DFT results

| Formula | Space group | System | Theory | Result |
|---|---|---|---|---|
| ScGeS | P4/nmm | on the lattice of YGeS | DFT-r2SCAN | resistivity times mean free path, ρλ (along c) 105.8 10⁻¹⁶ Ω m² |
| ZrSeTe | F-43m, #216 | - | PET-OMAD-S (machine-learned potential) | volume 27.5 Å³ per atom |